First-principles data

- Mg2CdZnSe3S (Amm2): HSE06 energy of mixing from Mg2CdZnSe4 and Mg2CdZnS4 in the Amm2 structure -3.695 meV/atom
- ordered Mg₀.₅Cd₀.₂₅Zn₀.₂₅Se₀.₂₅S₀.₇₅ (Pm, #6): HSE06 energy of mixing from Mg2CdZnSe4 and Mg2CdZnS4 in the Amm2 structure 7.203 meV/atom